crystal; space group; case; theory; remark; result
a regular Si-Si bond with added O near the interface of SiO2 on Si(001); -; 0.2 Å into the amorphous SiO2 from interface 2; r2SCAN meta-GGA; "one site in one model; not checked against measurements"; "O binding energy at fixed charge state q = 0 (free-atom reference, positive = bound) 7.04 eV; oxygen binding energy referenced to the free atom for a Fermi level at the silicon valence band edge (positive when bound) 7.04 eV; binding energy Eb with respect to a free O atom (EF at Si mid-gap, Eb > 0 if bound) 7.04 eV; oxygen binding energy referenced to the free atom for a Fermi level at the silicon conduction band edge (positive when bound) 7.04 eV"
beta-SiC; -; substitutional Mn impurity at the Si site (Mn(Si)), neutral charge state, spin magnetic moment 3 μB; HSE06 hybrid DFT; "rough, as its electronic state depends on the k-points; rough, as a distortion around the defect is nearly unstable"; "smallest eigenvalue of the on-site force-constant matrix of Mn 17.9 eV/Å²; on-site IFC of Mn (intermediate axis) 18.6 eV/Å²; on-site spring constant k_max of manganese in the direction of greatest stiffness 18.6 eV/Å²"
the reaction AlH(CH3)2* → AlH(CH3)* + CH3* on Al/Ni-terminated NiAl(110) precovered with 7.5 CH3 per nm²; -; 0.94 nm² cell; harmonic transition-state theory on RPBE//rev-vdW-DF2; "the layer rearranges into a lower form than its reference; the barrier may be far too high, as the path may not begin at the reactant's lowest pose; counts from the reactant's rearranged layer; the top may be too high, as its layer is in a higher form than the reactant's"; log10 of the reverse rate constant in s⁻¹ at 300 °C, per site at unit coverages 2.3
baddeleyite (ZrO2); -; substitutional Ga impurity at the Zr site (Ga(Zr)), charge +2, spin 3/2, about C1 symmetry, nucleus: O with 3 Zr at 2.09 to 2.17 Å and 1 O at 2.30 Å, 5.15 Å from the atom with the most spin; r²SCAN on HSE06 geometries; a lower, rearranged state exists; "nuclear quadrupole coupling constant of ¹⁷O -4.66 MHz; atomic spin population (Voronoi partitioning) 0.311 electrons"
a-ZnSnO3; -; reaction Zn-O + HF → Zn-F + H-O of one molecule with one Zn-O bond, at one 2.07 Å bond of the attacked ZnO4 unit, selected for low transition-state energy, the leaving O bound to 3 Zn and 1 Sn at 97°, 111° and 125° from the bond; r²SCAN+rVV10; "a learned potential made the glass; other bonds change too; the molecule falls apart with no barrier; includes a lasting rearrangement of the glass"; zero-point vibrational energy correction to the reaction energy (isolated molecule and bare glass as reactants) 0.10 eV
otherwise clean Ge(001)-2×1; -; reaction F* + H* → HF(g) (recombinative desorption) at the two atoms of one dimer (Ge-F and Sn-H), 2.56 nm² cell; HSE06-D3(BJ)//r²SCAN+rVV10; not checked against measurements; "reaction energy to the separated products 1.04 eV; pre-desorption reaction energy (to adsorbed products) 0.84 eV; ΔE_des of the gaseous product 0.20 eV"
cubic Al2 Au1; #225; Cr diffusing by the vacancy mechanism, Al-substitutional, in a pair with V_Al, rich limits at Δμi = 0 or zero vacancy formation energy, whichever is reached first, without other compounds; r2SCAN meta-GGA; "this method missed its lab check; diffusion in real samples may be far faster"; "diffusion activation energy at the equilibrium vacancy concentration under Au-rich conditions 2.25 eV; diffusion activation energy at the equilibrium vacancy concentration under Al-rich conditions 2.97 eV"
tetragonal PbTiO3; P4mm; interstitial K; HSE06 hybrid DFT; -; "nearest-neighbor K-O distance (charge state +1) 2.41 angstrom; nearest-neighbor K-O distance (charge state 0) 2.42 angstrom"
hydroxylated m-HfO2(001) with 7.6 bridging OH/nm²; -; "band of the antisymmetric Hf-O stretch of OH bonded to two Hf (3 modes per cell) at the reacting site before the step O-H* + (O)2HfCl2* → (O)3HfCl* + HCl (earlier: HfCl4 binds at O-H and loses Cl as HCl, then the grafted group loses Cl as HCl to another O-H; one surface proton had also moved), computational cell 1.1 nm² in area"; r²SCAN+rVV10; "not checked against measurements; less sure, as it couples to atoms that were held"; IR intensity per cell with the field normal to the surface 33 km/mol
carbon vacancy near the interface of SiO2 with the two polar faces of 4H-SiC in model 3; -; 3.2 Å inside 4H-SiC from interface 2, where its C face (000-1) meets SiO2, site bonded to 4 Si; TASK; "one site in one model; a metastable level in HSE06; the carrier is trapped on other atoms nearby; involves a charge that breaks a bond of the interface's own; the same calculation in HSE06 missed its lab check"; (-1/-2) charge transition level above the VBM of 4H-SiC 2.20 eV
O_i in low-density a-InGaZnO4 (ρ = 5.53 g/cm³); -; at a site where it rests at charge 0 as a peroxide ion, with O bonded to Zn at 1.89 Å, In at 2.10 Å, and O bonded to Ga at 1.88 Å, Zn at 2.13 Å; HSE06 hybrid DFT; "a learned potential made the glass; not checked against measurements, and a related check on crystals missed; a single hole may be bound too weakly; one site in one model"; effective electron–electron correlation energy U -0.36 eV
β-Si3N4; -; substitutional Sr impurity at the Si site (Sr(Si)); DD-RSH-CAM; "the carriers may be the host's own; a charge may not be stable"; "(4+/3+) charge transition level above the VBM 0.68 eV; (4+/3+) charge transition level below the CBM 6.19 eV"